MACE-MPA-0 (machine-learned potential) predicts that BaSrCa$_{2}$O$_{2}$Se$_{2}$ (space group P3m1) has a G$_{H}$ of 18.29 GPa, a Young's modulus (Voigt–Reuss–Hill average) of 48.04 GPa, a c$_{11}$ of 65.31 GPa, a c$_{12}$ of 30.97 GPa, a c$_{13}$ of 32.70 GPa and a c$_{33}$ of 61.77 GPa. MACE-MPA-0 (machine-learned potential) predicts that YLu$_{3}$Co$_{4}$C$_{4}$ (space group I-42m) has a G$_{H}$ of 54.00 GPa, a Young's modulus (Voigt–Reuss–Hill average) of 145.2 GPa, a highest zone-center phonon frequency of the computed cell of 938.5 cm⁻¹, an energy of mixing ΔE$_{mix}$ (reference states: YCoC and LuCoC, both in space group P42/mmc) of 1.826 meV/atom, an isotropic Poisson ratio (VRH) of 0.345 and an isotropic aggregate V$_{P}$ of 5.145 km/s. DFT-PBEsol gives CsNa$_{2}$InCl$_{6}$ (space group R3) a G$_{H}$ of 6.14 GPa, a Young's modulus (Voigt–Reuss–Hill average) of 16.28 GPa, a c$_{11}$ of 24.12 GPa, a c$_{12}$ of 11.98 GPa and a c$_{13}$ of 9.95 GPa. EAM (force field) predicts that Fe$_{2}$Pt$_{3}$Co (space group C2/m) has a G$_{H}$ of 59.60 GPa, a Young's modulus (Voigt–Reuss–Hill average) of 164.0 GPa, an isotropic Poisson ratio (VRH) of 0.376, an isotropic aggregate V$_{P}$ of 4.291 km/s, a polycrystalline shear wave velocity of 1.913 km/s and a θ$_{D}$^el of 274.4 K. DFT-PBEsol gives Zr$_{6}$Si$_{2}$Al (space group P-62m) a G$_{H}$ of 53.27 GPa, a Young's modulus (Voigt–Reuss–Hill average) of 139.4 GPa, a c$_{11}$ of 190.0 GPa, a c$_{12}$ of 87.78 GPa, a c$_{13}$ of 94.82 GPa and a c$_{33}$ of 158.0 GPa. PET-MAD-S 1.6 (machine-learned potential) predicts that Cu$_{6}$SnWSe$_{4}$S$_{4}$ (space group Imm2) has a G$_{H}$ of 22.42 GPa, a Young's modulus (Voigt–Reuss–Hill average) of 59.35 GPa, a highest zone-center phonon frequency of the computed cell of 413.1 cm⁻¹, an energy of mixing ΔE$_{mix}$ (reference states: Cu$_{6}$SnWSe$_{8}$ and Cu$_{6}$SnWS$_{8}$, both in space group F-43m) of 2.309 meV/atom, an isotropic Poisson ratio (VRH) of 0.323 and an isotropic aggregate V$_{P}$ of 3.930 km/s. MACE-MPA-0 (machine-learned potential) predicts that Sn$_{3}$PbGe$_{4}$Si$_{4}$ (space group P1) has a G$_{H}$ of 22.92 GPa, a Young's modulus (Voigt–Reuss–Hill average) of 60.42 GPa, a highest zone-center phonon frequency of the computed cell of 346.5 cm⁻¹, an energy of mixing ΔE$_{mix}$ (reference states: SnGeSi and PbGeSi, both in space group C2/m) of 4.299 meV/atom, an isotropic Poisson ratio (VRH) of 0.318 and an isotropic aggregate V$_{P}$ of 4.086 km/s. PET-MAD-S 1.6+D3(BJ) (machine-learned potential) gives Ba2SrO3 (space group P-3m1) a G$_{H}$ of 46.10 GPa, a Young's modulus (Voigt–Reuss–Hill average) of 115.9 GPa, a c$_{11}$ of 138.3 GPa, a c$_{12}$ of 47.36 GPa, a c$_{13}$ of 52.36 GPa and a c$_{33}$ of 135.3 GPa. PET-OMAD-S (machine-learned potential) gives Sr$_{2}$GaNbO$_{6}$ (space group I4/m) (remark: doubtful: the cell is unstable against strain in DFT) a G$_{H}$ of 65.89 GPa, a Young's modulus (Voigt–Reuss–Hill average) of 174.3 GPa, a c$_{11}$ of 272.7 GPa, a c$_{12}$ of 86.95 GPa, a c$_{13}$ of 119.5 GPa and a c$_{33}$ of 282.2 GPa. PET-MAD-S 1.6 (machine-learned potential) gives Cd$_{2}$Be$_{4}$S$_{3}$Se$_{3}$ (space group P3m1) a G$_{H}$ of 36.13 GPa, a Young's modulus (Voigt–Reuss–Hill average) of 92.39 GPa, a c$_{11}$ of 112.3 GPa, a c$_{12}$ of 44.14 GPa, a c$_{13}$ of 37.97 GPa and a c$_{33}$ of 169.3 GPa. MACE-MPA-0+D3(BJ) (machine-learned potential) gives CaAl$_{2}$S$_{4}$ (space group R-3m) a G$_{H}$ of 19.67 GPa, a Young's modulus (Voigt–Reuss–Hill average) of 50.06 GPa, a c$_{11}$ of 87.99 GPa, a c$_{12}$ of 41.29 GPa, a c$_{13}$ of 17.28 GPa and a c$_{33}$ of 39.66 GPa. MACE-MPA-0 (machine-learned potential) predicts that LiScAuAl (space group F-43m) has a G$_{H}$ of 48.13 GPa, a Young's modulus (Voigt–Reuss–Hill average) of 122.0 GPa, a c$_{11}$ of 121.3 GPa, a c$_{12}$ of 70.29 GPa, a c$_{44}$ of 73.53 GPa and an isotropic Poisson ratio (VRH) of 0.267. DFT-PBEsol gives Cu$_{4}$SnSb (space group R-3m) a G$_{H}$ of 10.44 GPa, a Young's modulus (Voigt–Reuss–Hill average) of 30.31 GPa, a ħω_p,ab of 6.815 eV, an intraband plasma energy for polarisation parallel to the c axis of 6.664 eV, a bulk resistivity × MFP, basal plane of 10.12 10⁻¹⁶ Ω m² and a ρ$_{0λ}$ along c of 9.921 10⁻¹⁶ Ω m². optPBE-vdW gives MgAgGaTe$_{3}$ (space group Cm) a G$_{H}$ of 12.78 GPa, a Young's modulus (Voigt–Reuss–Hill average) of 34.35 GPa, an isotropic Poisson ratio (VRH) of 0.344, an isotropic aggregate V$_{P}$ of 3.312 km/s, a polycrystalline shear wave velocity of 1.615 km/s and a θ$_{D}$^el of 168.3 K. PET-OMat-S (machine-learned potential) predicts that TaAgCo2 (space group P4/mmm) has a G$_{H}$ of 61.34 GPa, a Young's modulus (Voigt–Reuss–Hill average) of 163.4 GPa, a c$_{11}$ of 239.0 GPa, a c$_{12}$ of 183.0 GPa, a c$_{13}$ of 115.5 GPa and a c$_{33}$ of 190.3 GPa. PET-OMAD-S (machine-learned potential) gives Be$_{2}$SnGeSb$_{2}$As$_{2}$ (space group C2) a G$_{H}$ of 34.42 GPa, a Young's modulus (Voigt–Reuss–Hill average) of 86.25 GPa, an isotropic Poisson ratio (VRH) of 0.253, an isotropic aggregate V$_{P}$ of 4.417 km/s, a polycrystalline shear wave velocity of 2.540 km/s and a θ$_{D}$^el of 293.4 K.